Relaxed structures from a DFT study of B on Si's site next to O on N's site in Si2N2O (Cmc21)

They can include metastable forms, forms that only their symmetry keeps from distorting, and reference structures, such as a clean host or a free molecule. Many lattices were held, and may come from another functional. Learned potentials proposed many of the starting structures, and made any amorphous part.

A supercell with the defect (1 B, 63 N, 33 O and 63 Si atoms, charge -1, net moment 1 μB), relaxed in HSE06:
160
Lattice="4.4423 8.2515 -9.7118 -4.4423 -8.2515 -9.7118 -13.327 -2.7505 0" pbc="T T T"
N -1.968 -0.635 -18.736
Si -1.588 -0.759 -17.088
Si -11.77 -3.58 -17.011
Si -10.494 -0.835 -17.024
Si -7.329 -0.831 -16.998
O -13.347 -3.863 -16.784
O -8.911 -1.139 -16.81
N -2.492 -2.023 -16.278
N -1.949 0.726 -16.263
N -11.377 -2.082 -16.243
N -6.423 -2.076 -16.225
N -6.949 0.679 -16.241
Si -10.451 -4.683 -14.568
Si -11.746 -1.936 -14.575
Si -6.025 -1.928 -14.557
Si -2.867 -1.901 -14.604
Si -10.468 0.818 -14.574
Si -7.316 0.831 -14.567
Si -1.567 0.836 -14.591
Si -7.297 -4.7 -14.528
O -8.878 -4.369 -14.333
O -4.447 -1.606 -14.348
O -8.892 1.135 -14.338
O 0.009 1.134 -14.337
N -10.812 -6.191 -13.803
N -11.371 -3.44 -13.813
N -6.404 -3.427 -13.785
N -2.489 -3.405 -13.827
N -10.827 -0.695 -13.817
N -6.933 -0.673 -13.804
N -1.961 -0.662 -13.823
N -6.394 2.078 -13.819
N -2.461 2.078 -13.8
Si -2.871 -3.566 -12.154
Si -1.579 -0.821 -12.151
Si -10.427 -6.341 -12.127
Si -11.754 -3.587 -12.146
Si -6.025 -3.582 -12.112
Si -10.458 -0.836 -12.144
Si -7.31 -0.822 -12.133
Si -6.003 1.923 -12.147
Si -2.859 1.919 -12.137
Si -1.577 4.67 -12.124
Si 1.567 4.665 -12.141
Si -7.247 -6.37 -12.043
O -8.86 -6.64 -11.854
O -13.332 -3.895 -11.92
O -4.442 -3.876 -11.907
O -8.882 -1.148 -11.9
O -4.432 1.575 -11.926
O -0.01 4.332 -11.894
N -15.295 -7.572 -11.395
N -11.38 -7.577 -11.381
N -10.849 -4.834 -11.386
N -11.376 -2.081 -11.386
N -6.391 -2.061 -11.369
N -2.489 -2.065 -11.384
N -10.841 0.663 -11.389
N -6.933 0.688 -11.383
N -1.947 0.677 -11.373
N -6.335 3.437 -11.393
N -2.501 3.424 -11.369
N 1.949 6.15 -11.392
N -6.929 -4.815 -11.329
B -5.624 -8.063 -10.057
Si -16.302 -10.205 -9.736
Si -14.938 -7.445 -9.718
Si -11.767 -7.434 -9.713
Si -10.483 -4.666 -9.718
Si -7.346 -4.623 -9.682
Si -11.755 -1.918 -9.716
Si -6.011 -1.906 -9.701
Si -2.86 -1.919 -9.708
Si -10.467 0.836 -9.721
Si -7.314 0.839 -9.712
Si -1.571 0.826 -9.7
Si -6.006 3.585 -9.714
Si -2.865 3.57 -9.693
Si -1.573 6.321 -9.702
Si 1.58 6.346 -9.73
O -4.559 -7.253 -9.514
O -13.352 -7.16 -9.474
O -8.924 -4.287 -9.496
O -4.435 -1.593 -9.47
O -8.889 1.148 -9.481
O 0 1.162 -9.479
O -0.006 6.625 -9.475
O -4.434 3.889 -9.444
N -15.377 -8.94 -8.972
N -11.373 -8.933 -8.95
N -10.852 -6.179 -8.96
N -11.41 -3.431 -8.961
N -2.493 -3.426 -8.953
N -10.827 -0.679 -8.964
N -6.389 2.075 -8.957
N -6.93 4.816 -8.964
N 1.936 4.818 -8.967
O -7.086 -6.005 -8.855
N -6.403 -3.4 -8.933
N -6.931 -0.663 -8.947
N -1.941 -0.679 -8.939
N -2.487 2.065 -8.934
N -1.952 4.815 -8.937
Si -10.469 -6.33 -7.289
Si -7.33 -6.289 -7.277
Si -11.759 -3.568 -7.284
Si -6.017 -3.559 -7.267
Si -2.869 -3.572 -7.278
Si -10.46 -0.809 -7.291
Si -7.31 -0.816 -7.276
Si -1.578 -0.825 -7.257
Si -6.017 1.93 -7.284
Si -2.86 1.918 -7.256
Si -1.575 4.671 -7.263
Si 1.579 4.706 -7.296
O -8.897 -6.644 -7.037
O -13.327 -3.893 -7.028
O -4.445 -3.882 -7.044
O -8.885 -1.131 -7.045
O -4.443 1.618 -7.038
O 0.005 4.384 -7.026
N -15.288 -7.582 -6.536
N -10.828 -4.815 -6.541
N -6.927 -4.799 -6.504
N -11.379 -2.054 -6.545
N -6.391 -2.054 -6.512
N -2.492 -2.074 -6.512
N -10.829 0.703 -6.536
N -6.933 0.687 -6.519
N -1.958 0.673 -6.491
N -6.409 3.429 -6.525
N -2.474 3.418 -6.495
Si -10.434 -4.673 -4.874
Si -11.74 -1.914 -4.867
Si -10.456 0.845 -4.863
Si -7.286 -4.67 -4.839
Si -6.01 -1.914 -4.84
Si -2.854 -1.917 -4.825
Si -7.306 0.831 -4.846
Si -1.575 0.8 -4.8
O -8.862 -4.388 -4.616
O -4.439 -1.604 -4.609
O 0.013 1.121 -4.62
O -8.88 1.16 -4.616
N -2.514 -3.455 -4.106
N -11.281 -3.395 -4.128
N -6.391 -3.419 -4.082
N -10.838 -0.658 -4.109
N -6.944 -0.679 -4.089
N -1.944 -0.699 -4.061
N -2.469 2.065 -4.037
O -13.246 -4.102 -2.476
Si -11.721 -3.607 -2.479
Si -10.487 -0.837 -2.432
Si -7.328 -0.833 -2.419
Si -1.477 -0.853 -2.345
O -8.906 -1.147 -2.186
N -11.422 -2.088 -1.697
N -6.41 -2.078 -1.659
N -1.866 0.652 -1.641
